With SevenNet-0+D3(BJ) (machine-learned potential), we obtain for Rb2CaMgF6 (Fm-3m) a longitudinal speed of sound in a polycrystal of 5.280 km/s, a transverse speed of sound in a polycrystal of 3.037 km/s and an elastic Debye temperature of 401.4 K.
With GGA-PBEsol, we obtain for tetragonal Ga₃In₅Sb₈ (I4̄m2) a longitudinal speed of sound in a polycrystal of 3.636 km/s, a transverse speed of sound in a polycrystal of 1.977 km/s and an elastic Debye temperature of 206.1 K.